ωB97X-D3(BJ) gives the gas-phase ligand exchange Ir(Me-amd)(CO)2 + Zn(C2H5)2 → Ir(C2H5)(CO)2 + Zn(Me-amd)(C2H5) (Me-amd: N,N'-dimethylacetamidinate) a Ir-C distance (new bond in the first product) of 2.08 Å, a Ir-C Mayer bond order (new bond in the first product) of 0.79 and a Hirshfeld charge on the Ir in the first product of -0.02 e.
ωB97X-D3(BJ) predicts that the gas-phase ligand metathesis Ir(hfac)(CO)2 + Al(CH3)3 → Ir(CH3)(CO)2 + Al(hfac)(CH3)2 (hfac: hexafluoroacetylacetonate) has a Ir-C distance (new bond in the first product) of 2.06 Å, a Ir-C Mayer bond order (new bond in the first product) of 0.90, a Hirshfeld charge on the Ir in the first product of 0.12 e, a Al-O distance (new bond in the second product) of 1.88 Å, a Al-O Mayer bond order (new bond in the second product) of 1.23 and a Hirshfeld charge on the Al in the second product of 0.52 e.